DFT results

[r²SCAN] W2OsB2 (P4/mbm): magnetic moment per atom = 0.00 μ_B/atom
[r2SCAN+U] Rb9Ni8O17 (P1) (remark: the magnetic order is undecided): magnetic moment per atom = 0.21 μ_B/atom
[PBE] HfTaReOs (Pnma): magnetic moment per atom = 0.00 μ_B/atom
[PBE] Hg2Ti5O12 (C2): magnetic moment per atom = 0.00 μ_B/atom
[r²SCAN] Ti2Nb3Ni4Ir11 (P4/mmm, no. 123): magnetic moment per atom = 0.08 μ_B/atom
[r2SCAN+rVV10] Ca3B2O4F4 (C2): magnetic moment per atom = 0.00 μ_B/atom
[r2SCAN+D4] LiGeI3 (R3m, no. 160): magnetic moment per atom = 0.00 μ_B/atom
[r²SCAN] CoNiAl6 (Pmc21, no. 26): magnetic moment per atom = 0.00 μ_B/atom
[HSE06] Cs2MnP2O7 (Cm, no. 8): magnetic moment per atom = 0.00 μ_B/atom
[r²SCAN] Ti4V3C2N5 (I4/mmm, no. 139): magnetic moment per atom = 0.00 μ_B/atom
[r²SCAN] ErAlN2 (R-3m) (remark: 4f moments left out): magnetic moment per atom = 0.00 μ_B/atom
[r²SCAN] scheelite-type AgReO4: magnetic moment per atom = 0.00 μ_B/atom
[r²SCAN] Mg2Cr5S7 (P1, no. 1): magnetic moment per atom = 0.00 μ_B/atom
[r2SCAN+rVV10] RbCoGe2O6 (Cmcm, no. 63): magnetic moment per atom = 0.00 μ_B/atom
[r²SCAN] RbTiH4 (P-4m2, no. 115): magnetic moment per atom = 0.00 μ_B/atom
[r2SCAN+rVV10] Tl2HfI6 (P4/mnc, no. 128): magnetic moment per atom = 0.00 μ_B/atom
[PBE] BaAs (Pnma, no. 62): magnetic moment per atom = 0.00 μ_B/atom
[HSE06] CaLa4ON4 (Imm2, no. 44): magnetic moment per atom = 0.00 μ_B/atom
[r²SCAN] CsRbAt2 (I41/amd): magnetic moment per atom = 0.00 μ_B/atom
[PBE] CaBeF4 (I41/a, no. 88): magnetic moment per atom = 0.00 μ_B/atom
[PBE] NaSnSb (P63mc, no. 186): magnetic moment per atom = 0.00 μ_B/atom
[PBE] Mg2ZnN2 (I4/mmm, no. 139): magnetic moment per atom = 0.00 μ_B/atom
[r2SCAN+U] Li2FeF4 (C2/m, no. 12) (remark: the magnetic order is undecided): magnetic moment per atom = 0.57 μ_B/atom
[r2SCAN+U] RbCoF4 (C2/c): magnetic moment per atom = 0.00 μ_B/atom